Calculated properties

Calculations on trigonal C1 Cl2 Gd1 Sc1 [P3m1, #156] with r²SCAN+rVV10 yield a hole mass (in the ab plane) of 1.6 m_e and a hole mass (along c) of 36 m_e.
Calculations on orthorhombic potassium lead chromium fluoride KPbCr₂F₉ [Pnma, #62] with r²SCAN+U yield a hole mass (along b) of 4.8 m_e and a hole mass (along a) of 40 m_e.
Calculations on orthorhombic zinc beryllium telluride ZnBeTe₂ [Pmc2₁, #26] with r²SCAN+rVV10 yield a hole mass (along a) of 0.26 m_e, a hole mass (along b) of 0.99 m_e and a hole mass (along c) of 1.0 m_e.
With r²SCAN+rVV10, we obtain for trigonal silver copper bromide Ag₂CuBr₃ [P3m1, #156] a hole mass (in the ab plane) of 1.3 m_e.
Calculations on tetragonal lithium ruthenium nitride Li₆RuN₄ [P4₂/nmc, #137] with DFT (r2SCAN) yield a hole mass (in the ab plane) of 2.8 m_e and a hole mass (along c) of 9.6 m_e.
Calculations on α-AgCuPO₄ with DFT (r2SCAN) yield a hole mass (along c) of 9.4 m_e and a hole mass (along b) of 14 m_e.
With r²SCAN+rVV10, we obtain for CaPb2S3 [Immm] a hole mass (along b) of 0.20 m_e, a hole mass (along a) of 0.38 m_e and a hole mass (along c) of 0.47 m_e.
With r²SCAN+rVV10, we obtain for monoclinic C₄H₄Li₂O₆ [Cc, #9] a hole mass (at 12° from the normal to the bc plane) of 6.9 m_e, a hole mass (along b) of 24 m_e and a hole mass (at 12° from c) of 27 m_e.
Calculations on C7H4ClFO [P21/c] with r²SCAN+rVV10 yield a hole mass (along c) of 1.6 m_e, a hole mass (along b) of 9.8 m_e and a hole mass (normal to the bc plane) of 13 m_e.
Calculations on rhombohedral Pb4 S4 Sn1 Te1 [R3m, #160] with r²SCAN+rVV10 yield a hole mass (in the ab plane) of 0.16 m_e and a hole mass (along c) of 0.14 m_e.
With r²SCAN+U, we obtain for orthorhombic RaNiCm₂O₅ [Immm, #71] a hole mass (along c) of 2.2 m_e, a hole mass (along b) of 3.8 m_e and a hole mass (along a) of 4.6 m_e.
Calculations on monoclinic C₄H₄N₂OS [P2₁/c, #14] with r²SCAN+rVV10 yield a hole mass (at 11° from c) of 9.8 m_e, a hole mass (along b) of 13 m_e and a hole mass (at 11° from the normal to the bc plane) of 27 m_e.